DFT results

According to r2SCAN, the (011̄5) surface of rhombohedral Y₃CaO₂N₂ (space group R3̄m, No. 166) has a work function Φ of 2.5 eV.
According to HSE06, on the structure from r2SCAN+U, of the electrons alone, at long wavelengths, triclinic V₃CrCa₄O₁₂ (space group P1̄, No. 2) has a refraction index of 2.453 and a birefringence of 0.052.
According to r2SCAN, the (100) surface of orthorhombic Co₂Si has a γ_surf of 2.3 J/m2.
At the r2SCAN level, tetragonal CaN₂ (space group I4/mmm, No. 139) shows an atomic volume of 13 Å³ per atom.
At the r2SCAN level, tetragonal IrSn₂O₆ (space group P4₂/mnm, No. 136) shows a heat of formation of -1.5 eV per atom.
At the HSE06 with spin-orbit coupling where it matters level, tetragonal ZnCdSe₂ (space group I4̄2d, No. 122) (carriers: both) shows an effective mass of electrons of 0.13 m0.
At the r2SCAN level, the (112̄) surface of monoclinic GeTeO₅ (space group C2/c, No. 15) shows a γ_surf of 1.0 J/m2.
According to r2SCAN+D4, Zr5N4 (space group P-3m1) has an atomic volume of 13 Å³ per atom.
According to r2SCAN, monoclinic ZrTlCsTe₃ (space group P2₁/c, No. 14) has a bulk elastic modulus of 14 GPa.
At the r2SCAN level, AgZnGeTe3 (space group P21/c) shows a ρ of 5.52 g/cm3, a decomposition energy (negative if stable) of 36 meV per atom and an atomisation energy per atom of 2.72 eV per atom.
According to AMSET without the carriers' screening of phonons (r2SCAN's bands fitted to HSE06's, with spin-orbit coupling), stannite HgCu₂SiTe₄ has a hole mobility at room temperature (AMSET) of 161 cm2/V·s, a (S²σ)_max for hole doping (AMSET, T = 300 K) of 15.0 μW/(cm K²), an AMSET thermopower at room temperature for 10¹⁹ cm⁻³ hole doping of 254 μV K⁻¹, a p-type zT_max at room temperature for an assumed κ_lat of 0.35, a second-best-axis μp at room temperature computed with AMSET of 152 cm2/V·s and a polar optical phonon scattering rate of holes in the pure crystal at room temperature of 25.6 per ps.
According to r2SCAN+rVV10, Ca4(O2)F6 (space group P63/mmc) has a heat of formation of -3.7 eV per atom.
At the r2SCAN+rVV10 level, trigonal Mg₂LuS₃ (space group P3̄m1, No. 164) shows a difference in %R between polarizations (λ = 1550 nm) of 81 points.
At the r2SCAN level, hexagonal V₆KS₈ (space group P6̄, No. 174) shows a ρ of 3.77 g/cm3, a decomposition energy (negative if stable) of -9 meV per atom and an atomisation energy per atom of 4.82 eV per atom.
According to Boltzmann equation in PET-MAD, on a structure that the potential relaxed and DFT didn't, rhombohedral Al₂GaMgKP₄ (space group R3m, No. 160) (temperature: 300) has an average lattice thermal conductivity at room temperature from the Boltzmann transport equation with a machine-learned potential of 8.44 W m-1 K-1, a lattice contribution to the thermal conductivity at room temperature, maximum over all directions (Boltzmann transport, machine-learnt potential) of 11.27 W m-1 K-1, a phonon thermal conductivity κph in the direction where it is lowest, from the Boltzmann equation with an ML potential at room temperature of 2.79 W m-1 K-1, a lattice thermal conductivity anisotropy ratio κ_max/κ_min at room temperature (BTE, machine-learned potential) of 4.04, an isotropic average of κl at room temperature in the absence of isotopic disorder (MLFF-based Boltzmann transport calculation) of 8.57 W m-1 K-1 and a mean ratio of phonon linewidth to phonon frequency at room temperature from the Boltzmann equation with MLIP force constants of 1.03 %.
At the Boltzmann equation in r2SCAN+U, with Mo's mass set to 45 level, orthorhombic MoWO₄ (space group Cmmm, No. 65) (temperature: 300, mass of: Mo, mass: 45.0) (remark: without scattering by spins) shows a Tr(κph)/3 at room temperature from the phonon Boltzmann equation at the r2SCAN+U level, with one atomic species assigned a different mass of 39.52 W m-1 K-1, a largest principal value of the r2SCAN+U BTE lattice thermal conductivity tensor at room temperature after mass substitution on one element of 64.84 W m-1 K-1, a lattice thermal conductivity along the least conductive direction at room temperature (BTE, r2SCAN+U, atomic mass of one element modified) of 25.37 W m-1 K-1, a ratio of κph in the most conductive direction to that in the least conductive at room temperature with one element assigned a different mass (BTE, r2SCAN with Hubbard U) of 2.56, a mean lattice thermal conductivity κl at room temperature with all elements monoisotopic and one assigned a different mass (Boltzmann transport, r2SCAN with a Hubbard U) of 40.28 W m-1 K-1 and a κ_lat(300 K) along the a axis from the BTE with r2SCAN+U force constants and mass substitution on one element of 25.37 W m-1 K-1.
At the r2SCAN level, trigonal Al₅ScN₅ (space group P3m1, No. 156) shows an atomic volume of 11 Å³ per atom.
According to r2SCANh, monoclinic W₂Sn₃O₉ (space group C2, No. 5) has a heat of formation of -1.8 eV per atom.
At the r2SCAN level, YGaH (space group Cmcm) shows an atomic volume of 16 Å³ per atom.
According to r2SCAN+rVV10, the (01-11) surface of LiMg2SbP (space group P3m1) (remark: perhaps lowered by a distortion) has a γ_surf of 0.3 J/m2.
According to r2SCAN, AlSi3C3N (space group P3m1) has a ρ of 3.23 g/cm3, a decomposition energy (negative if stable) of 30 meV per atom and an atomisation energy per atom of 6.26 eV per atom.
At the r2SCAN+rVV10 level, monoclinic HfC₂N₄ (space group C2/c, No. 15) shows a shear modulus of 16 GPa and an E of 42 GPa.
According to HSE06, orthorhombic IrPSe (space group Pca2₁, No. 29) has a calculated band-gap energy of 2.1 eV.
According to HSEsol, monoclinic GaBO₃ (space group P2₁, No. 4) has a heat of formation of -2.3 eV per atom.
According to r2SCAN, Mn2Al3Ge (space group C2) has a shear modulus of 59 GPa and an E of 145 GPa.
According to r2SCAN+rVV10, Fe2Se3S (space group Pm) has a net spin moment of 0.0 μB per atom.
At the r2SCAN+rVV10 level, the (010) surface of monoclinic ZrBiYPbO₆ (space group Pc, No. 7) shows a γ_surf of 1.1 J/m2.
According to phonons alone in PBEsol, with the spins held in order, at 300 K, L12 AlFe₃ (space group Pm3̄m, No. 221) has an electron-phonon resistivity ρe-ph at room temperature of 19.47 μΩ cm and an electron MFP for e-ph scattering ℓe-ph(300 K) of 11.4 nm. As measured, AlFe3 (Fm-3m) has a resistivity of 80 μΩ cm.
According to r2SCAN, hexagonal Mo₂TiC₃ (space group P6̄m2, No. 187) has a heat of formation of -0.5 eV per atom.
According to r2SCAN+rVV10, Ta2AgB3 (space group P-3m1) has a bulk elastic modulus of 221 GPa.
According to r2SCAN+D4, orthorhombic GaNbSi (space group Fdd2, No. 43) has a shear modulus of 111 GPa and an E of 272 GPa.
According to rev-vdW-DF2, orthorhombic Re₃H (space group Immm, No. 71) has a ρ of 20.08 g/cm3, a decomposition energy (negative if stable) of 167 meV per atom and a DOS(EF) of 0.82 per eV per atom.